At the WC level, IrNi4 in #87 shows a net magnetic moment μ of 0.00 μB per atom.
At the PBEsol level, Mn3RhTi2Zr2 in #123 (4:4 superlattice) (remark: doubtful: it relaxed to a cell whose proportions differ from the given one's by over 8%) shows a net magnetic moment μ of 0.14 μB per atom.
According to r2SCAN, DyH3 in #194 has a net magnetic moment μ of 1.22 μB per atom.
At the r2SCAN level, Zr3Ti3CN2 in P31m (1 + 1 superlattice) (remark: doubtful) shows a net magnetic moment μ of 0.20 μB per atom.